Formula & Case & Theory & Remark & Result \\
\hline
amorphous InGaZnO4 cooled from the melt at 270 K/ps & defect-free, quenched sample 4 & HSE06 ΔSCF on r²SCAN geometries & such values missed their lab check; a learned potential made the glass & shift of the mean ΔBE (O 1s − In 3d) from its value in crystalline In2O3 0.11 eV; shift of the average ΔBE (O 1s − Ga 2p) from its value in crystalline β-Ga2O3 -0.52 eV; shift of the mean ΔBE (O 1s − Zn 2p) from its value in crystalline ZnO -0.39 eV \\
non-crystalline In-Zn oxide of metal composition In:Zn = 1:1 & defect-free, quenched sample 4 & r²SCAN ΔSCF & such values missed their lab check; a learned potential made the glass & shift of the mean ΔBE (O 1s − In 3d) from its value in crystalline In2O3 -0.08 eV; shift of the mean ΔBE (O 1s − Zn 2p) from its value in crystalline ZnO -0.57 eV \\